First-principles data

Crystal & Theory & Minimum adatom–Co distance in the ground-state adsorption geometry [angstrom] & Height h at the preferred adsorption site, above the top atom of the clean surface [angstrom] & Bader charge q in the most favorable site [e] & abs(ms) of the adatom from Hirshfeld partitioning, lowest-energy adsorption site [μ_B] \\
\hline
isolated Ru adatom on Co(10-10) & RPBE & 2.40 & 1.37 & -0.16 & 2.01 \\